We ran SevenNet-0+D3(BJ) (machine-learned potential) on C10H15N3S8 (space group P1) and found that its arithmetic mean of the Voigt and Reuss shear moduli is 5.47 GPa, its isotropic Young's modulus in the Voigt–Reuss–Hill (VRH) scheme is 14.66 GPa and its Poisson's ratio (Voigt–Reuss–Hill average) is 0.340.